First-principles data

AgCuS4Sc2 in I-42m; PET-OMAD-S (machine-learned potential); volume per atom: 21.6 Å3/atom
Ca2P2SSr2 in I4/mmm; DFT (r2SCAN); volume per atom: 29.1 Å3/atom